DFT results

Pd7Pb (space group #225), under an applied pressure of 2 GPa
functional: GFN1-xTB (tight binding)
volume: 16 Å3/atom

Bi2RuTiO6 (space group #12), under an applied pressure of 12 GPa
functional: r2SCAN meta-GGA
maximum first-shell O–neighbour separation r_max: 1.977 Å
relative change in volume ΔV/V_0: -7.360 %

Co6CuAg (space group #25), under an applied pressure of 10 GPa
functional: DFT-LDA
magnetization M: 1.2 μB per atom

CoCuAl2 (space group I4/mmm)
functional: PET-OMat-S (machine-learned potential)
lowest zone-center optical phonon frequency (negative if imaginary): 129.7 cm-1

Lu2AlNbO7 (space group #8)
functional: AM05
calculated energy gap: 4.1 eV

MoCo5PtAl (space group #38)
functional: EAM (force field)
Voigt–Reuss–Hill shear modulus: 48.11 GPa
Young's modulus (Voigt–Reuss–Hill average): 131.8 GPa
Poisson's ratio (Voigt–Reuss–Hill average): 0.369
aggregate compressional wave velocity V_P: 4.787 km s⁻¹
polycrystalline shear wave velocity: 2.179 km s⁻¹
θ_D from the mean sound velocity: 314.7 K

NiAuSn8 (space group #21), biaxially strained by -2% in the (001) plane
functional: r2SCAN meta-GGA
density of states within about 0.2 eV of the Fermi energy: 0.367 states/eV per atom
mean in-plane stress (negative in compression): -3.148 GPa

FeIr4Zn2Sn (space group #123)
functional: DFT (PBEsol)
Voigt–Reuss–Hill shear modulus: 91.66 GPa
Young's modulus (Voigt–Reuss–Hill average): 244.0 GPa
elastic constant C11: 384.1 GPa
elastic constant C12: 133.2 GPa
elastic constant C13: 201.4 GPa
elastic constant C33: 323.4 GPa